Calculated properties

## SrAuBi2 (100) (space group P4/nmm), 4.7 Å film
r2SCAN meta-GGA results
average nearest-neighbor distance: 3.009 Å
vertical distance between the film's topmost and bottommost nuclei: 3.340 Å
minimum atomic pair distance r_min: 2.805 Å

## Rb2ThPbS4 (space group P2/m), Br substituting for S (next to 1 Pb, 3 Rb and 2 Th), 6.25% Br
r2SCAN+rVV10 results
remark: doubtful: the moment doesn't fit the electron count, so bands are partly filled on this k-mesh
net spin magnetization integrated over the cell: 0.830 μ_B
maximum site-projected spin moment: 0.078 μ_B

## BaNiO2 (100) (space group Cmcm), 5.6 Å film
GAM results
remark: doubtful: it includes the strain energy of another functional's geometry
surface energy: 0.95 J/m^2

## Tl2HfSe3 (space group P21/m), sheet, 2 layers
HSE06 hybrid DFT results
calculated band gap E_g: 1.19 eV

## SrMnF5 (space group C2/c), F-site S (site 1 of 3), 1 in 20
r2SCAN+rVV10 results
remark: not the ground state
net spin magnetization integrated over the cell: 15 μ_B
maximum site-projected spin moment: 3.393 μ_B

## Ba2Zn, (110)-oriented slab, about 12 Å thick
HSE12 results
electron work function: 2.45 eV

## Mg2Pt9Ga (space group P4/mmm), neutral Pt vacancy (site 3 of 4), 24-atom cell
r2SCAN-L results
average DOS within approximately ±0.4 eV of the Fermi level: 0.741 states/eV per atom

## Sr4CaZn (space group P4/mmm)
MS-B86bl results
average DOS within approximately ±0.4 eV of the Fermi level: 1.069 states/eV per atom

## AlBiO3 (space group C2/m)
MS1 results
remark: doubtful: it includes the strain energy of another functional's geometry
ΔH_f: -2.10 eV atom⁻¹

## Fe5Pt2Pd2Ni (space group P4mm)
r2SCAN meta-GGA results
minimum optical phonon frequency ω_min at the Γ point (imaginary modes negative): 47.28 cm-1

## Ti5Te (space group Cmmm), neutral O at an interstitial site, 36-atom cell, Ti-rich
r2SCAN meta-GGA results
defect formation enthalpy ΔH_f: -5.47 eV

## Ni2AgIn2, (0001)-oriented slab, about 10 Å thick (on the ordered crystal's own axes)
WC results
electron work function: 4.29 eV

## Nb3In (space group Pm-3n), Nb-site Cr, 1 in 24
HSE06 hybrid DFT results
remark: doubtful: the cell isn't fully relaxed
average DOS within approximately ±0.4 eV of the Fermi level: 0.786 states/eV per atom
spin polarization near the Fermi level: -1.09 %
net spin magnetization integrated over the cell: 4.663 μ_B
maximum site-projected spin moment: 3.865 μ_B

## Ba2P7I (space group P2_1/m), neutral Ba vacancy (next to 1 I and 10 P), 40-atom cell, from the pure elements
DFT-LDA results
remark: doubtful: it includes the strain energy of another functional's geometry
defect formation enthalpy ΔH_f: 6.13 eV

## Cu4GaGe (space group C2/m), neutral Ga-on-Cu antisite (next to 7 Cu, 4 Ga and 1 Ge), 24-atom cell
DFT (PBEsol) results
average DOS within approximately ±0.4 eV of the Fermi level: 0.227 states/eV per atom

## KC2N5H4O6 (space group P1)
r2SCAN+D3(BJ) results
atomic volume: 11.3 Å³/atom

## Zr6GeSb2 (space group P-62m)
PET-OMAD-S (machine-learned potential) results
bulk modulus B_0: 109 GPa

## Ta2Pt9Ag (space group P4/mmm), neutral Pt vacancy (site 2 of 4), 24-atom cell
DFT (PBEsol) results
average DOS within approximately ±0.4 eV of the Fermi level: 0.425 states/eV per atom

## WPt2Ni2 (100) (space group C2/m), 9.0 Å film
optB88-vdW results
average DOS within approximately ±0.2 eV of the Fermi level: 0.878 states/eV per atom

## Ca4InSb (space group P4/mmm), P substituting for Sb, 1 in 4
DFT (PBEsol) results
average DOS within approximately ±0.4 eV of the Fermi level: 0.470 states/eV per atom

## ZrTiFe4Zn40 (space group F-43m)
SevenNet-0 (machine-learned potential) results
bulk modulus B_0: 97 GPa

## ScGa2AlO6 (space group C2/c), (001) surface, 10.3 Å film
r2SCAN meta-GGA results
surface energy: 1.54 J/m^2

## Ca2Al2O5 (space group Fmmm), Ga substituting for Al (4-fold site), 1 in 8
r2SCAN+D3(BJ) results
energy of substitution: 2.90 eV

## Sn3SeTe2 (11-20) (space group P-3m1), 4.4 Å film
DFT (PBEsol) results
surface energy: 0.26 J/m^2

## Ti2VB2 (space group P4/mbm), neutral He at an interstitial site, 30-atom cell, from the pure elements
SevenNet-l3i5 (machine-learned potential) results
remark: doubtful
defect formation enthalpy ΔH_f: 2.42 eV

## WMo2VSe8 (space group Pmm2), neutral interstitial Mo, 24-atom cell, from the pure elements
r2SCAN-L results
remark: doubtful: it includes the strain energy of another functional's geometry
defect formation enthalpy ΔH_f: 1.75 eV

## Ga2S2Te (space group I4_1md), Te-site Bi, 1 in 8
HSE06 hybrid DFT results
calculated maximum gap around the Fermi energy: 1.568 eV
calculated E_LUMO − E_HOMO: 1.568 eV
net spin magnetization integrated over the cell: 1 μ_B
maximum site-projected spin moment: 0.364 μ_B

## Nb2Sn2S7Se (space group P3m1), neutral S vacancy (site 6 of 7), 36-atom cell
r2SCAN meta-GGA results
average DOS within approximately ±0.4 eV of the Fermi level: 0.302 states/eV per atom

## BaCaGa (space group P4/nmm)
BEEF-vdW results
average DOS within approximately ±0.4 eV of the Fermi level: 1.295 states/eV per atom

## Ti2VSi2 (space group P4/mbm)
DFT (PBEsol) results
ΔH_f: -0.77 eV atom⁻¹

## CsCdZn3As3 (space group Pmm2), neutral interstitial Cd, 32-atom cell
r2SCAN meta-GGA results
maximum atomic displacement in the host lattice: 0.211 Å

## Nb2Pd (100) (space group Fmmm), 7.2 Å film
r2SCAN meta-GGA results
calculated band gap E_g: 0.00 eV